electron-induced heterolytic cleavage SiHF → SiH⁺ + F⁻ in the gas phase / CCSD(T)//ωB97X-D3(BJ) (remark: not checked against measurements) / thermochemical threshold energy at 0 K 10.73 eV
diffusion of the Ni self-interstitial along the coincidence interface of Si-terminated NiSi2(111) with Ta-terminated WC-type TaN(0001), periodic interface cell with 7:12 surface cells, 10.9° between the lattices, TaN strain -1% × -1% / RPBE (remark: the same calculation in r2SCAN missed its lab check; an idealized interface) / segregation energy from the same defect in bulk NiSi2 (negative if bound) -1.71 eV